Ca2Pd6Si [R-3m], (0001) surface, 5.0 Å film by HISS -> calculated bandgap 0.00 eV